First-principles data

TaW2N3 [P63mc]
functional: SCAN
theoretical VBM–CBM gap: 0.00 eV

La2ZrTiGe2 [Immm]
functional: r2SCAN meta-GGA
theoretical VBM–CBM gap: 0.00 eV